We ran HISS on YPdAu4 (space group Cmcm) and found that its theoretical bandgap is 0.00 eV.
When an atomically thin sheet of USbAsO6 (+1% equibiaxial in-plane strain) is calculated with HSE06 hybrid DFT (remark: doubtful), the electron affinity χ is 3.20 eV.